Simulation summary

PET-OMAD-S (machine-learned potential) run on CsRbMgCdSb2 in #25, 1/1 superlattice finished: Hill-averaged shear modulus GH = 11.07 GPa, Hill-averaged Young's modulus = 27.72 GPa, maximum zone-centre vibrational frequency of the computational cell = 224.4 cm⁻¹, VRH Poisson's ratio = 0.252, polycrystalline longitudinal sound velocity = 2.623 km s⁻¹, vt (polycrystal) = 1.510 km s⁻¹
PET-OMat-S (machine-learned potential) run on TaV5 in P-3m1 finished: Hill-averaged shear modulus GH = 19.15 GPa, Hill-averaged Young's modulus = 55.31 GPa, elastic stiffness constant C11 = 189.5 GPa, elastic stiffness constant C12 = 158.4 GPa, elastic stiffness constant C13 = 150.6 GPa, elastic stiffness constant C33 = 195.1 GPa
MACE-MPA-0 (machine-learned potential) run on LaZrCo2Si2 in P-3m1 finished: Hill-averaged shear modulus GH = 59.30 GPa, Hill-averaged Young's modulus = 152.0 GPa, elastic stiffness constant C11 = 226.3 GPa, elastic stiffness constant C12 = 95.83 GPa, elastic stiffness constant C13 = 55.09 GPa, elastic stiffness constant C33 = 192.7 GPa
PET-OMat-S (machine-learned potential) run on YCoFeSiGe in #31, 2/2 superlattice finished: Hill-averaged shear modulus GH = 81.88 GPa, Hill-averaged Young's modulus = 204.2 GPa, VRH Poisson's ratio = 0.247, polycrystalline longitudinal sound velocity = 6.087 km s⁻¹, vt (polycrystal) = 3.529 km s⁻¹, ΘD (elastic) = 468.9 K
PET-MAD-S 1.6 (machine-learned potential) run on MgCuAgSnTe4 in #16, 1/1 superlattice finished: Hill-averaged shear modulus GH = 14.83 GPa, Hill-averaged Young's modulus = 39.84 GPa, maximum zone-centre vibrational frequency of the computational cell = 265.2 cm⁻¹, VRH Poisson's ratio = 0.344, polycrystalline longitudinal sound velocity = 3.399 km s⁻¹, vt (polycrystal) = 1.659 km s⁻¹
PBEsol run on SrCaAg2AsP in #164, 2/2 superlattice finished: Hill-averaged shear modulus GH = 35.84 GPa, Hill-averaged Young's modulus = 90.19 GPa, elastic stiffness constant C11 = 144.7 GPa, elastic stiffness constant C12 = 61.54 GPa, elastic stiffness constant C13 = 30.40 GPa, elastic stiffness constant C33 = 72.21 GPa
PET-MAD-S 1.6 (machine-learned potential) run on Hf2GaC in #166 finished: Hill-averaged shear modulus GH = 95.16 GPa, Hill-averaged Young's modulus = 231.8 GPa, elastic stiffness constant C11 = 297.2 GPa, elastic stiffness constant C12 = 65.47 GPa, elastic stiffness constant C13 = 48.43 GPa, elastic stiffness constant C33 = 311.9 GPa
PBEsol run on ordered CdSe0.5S0.5 in #156, 2/2 superlattice finished: Hill-averaged shear modulus GH = 15.97 GPa, Hill-averaged Young's modulus = 43.78 GPa, VRH Poisson's ratio = 0.371, polycrystalline longitudinal sound velocity = 3.844 km s⁻¹, vt (polycrystal) = 1.742 km s⁻¹, ΘD (elastic) = 196.1 K
PET-OMat-S (machine-learned potential) run on tetragonal SiS2 finished: Hill-averaged shear modulus GH = 17.45 GPa, Hill-averaged Young's modulus = 42.05 GPa, elastic stiffness constant C11 = 49.05 GPa, elastic stiffness constant C12 = -3.84 GPa, elastic stiffness constant C13 = 22.82 GPa, elastic stiffness constant C33 = 42.91 GPa
MACE-MPA-0 (machine-learned potential) run on Ni2Zn2Ge in #164 finished: Hill-averaged shear modulus GH = 51.17 GPa, Hill-averaged Young's modulus = 134.4 GPa, elastic stiffness constant C11 = 190.4 GPa, elastic stiffness constant C12 = 101.1 GPa, elastic stiffness constant C13 = 71.14 GPa, elastic stiffness constant C33 = 211.1 GPa
PET-OMat-S (machine-learned potential) run on CrWB8 in #10, 1/1 superlattice finished: Hill-averaged shear modulus GH = 218.3 GPa, Hill-averaged Young's modulus = 514.1 GPa, maximum zone-centre vibrational frequency of the computational cell = 938.8 cm⁻¹, VRH Poisson's ratio = 0.177, polycrystalline longitudinal sound velocity = 9.153 km s⁻¹, vt (polycrystal) = 5.731 km s⁻¹
MACE-MPA-0 (machine-learned potential) run on CoAgCu4 in C2/m, 2 + 2 superlattice finished: Hill-averaged shear modulus GH = 39.50 GPa, Hill-averaged Young's modulus = 107.0 GPa, VRH Poisson's ratio = 0.354, polycrystalline longitudinal sound velocity = 4.410 km s⁻¹, vt (polycrystal) = 2.096 km s⁻¹, ΘD (elastic) = 298.9 K
PET-OMat-S (machine-learned potential) run on TaNi3Ga2 in #123 finished: Hill-averaged shear modulus GH = 49.61 GPa, Hill-averaged Young's modulus = 135.6 GPa, elastic stiffness constant C11 = 197.4 GPa, elastic stiffness constant C12 = 155.4 GPa, elastic stiffness constant C13 = 157.4 GPa, elastic stiffness constant C33 = 191.5 GPa
PBEsol run on NbIrSi in #216 finished: Hill-averaged shear modulus GH = 88.29 GPa, Hill-averaged Young's modulus = 233.7 GPa, elastic stiffness constant C11 = 309.5 GPa, elastic stiffness constant C12 = 176.2 GPa, elastic stiffness constant C44 = 106.6 GPa, maximum zone-centre vibrational frequency of the computational cell = 288.0 cm⁻¹
PET-MAD-S 1.6 (machine-learned potential) run on Pd4AgAuSn2 in P4/nmm, 2 + 2 superlattice finished: Hill-averaged shear modulus GH = 19.50 GPa, Hill-averaged Young's modulus = 55.62 GPa, VRH Poisson's ratio = 0.426, polycrystalline longitudinal sound velocity = 3.587 km s⁻¹, vt (polycrystal) = 1.285 km s⁻¹, ΘD (elastic) = 169.0 K
SevenNet-0 (machine-learned potential) run on La2C2N4BrCl in P-1, 2 + 2 superlattice finished: Hill-averaged shear modulus GH = 27.50 GPa, Hill-averaged Young's modulus = 73.11 GPa, VRH Poisson's ratio = 0.329, polycrystalline longitudinal sound velocity = 4.799 km s⁻¹, vt (polycrystal) = 2.422 km s⁻¹, ΘD (elastic) = 315.9 K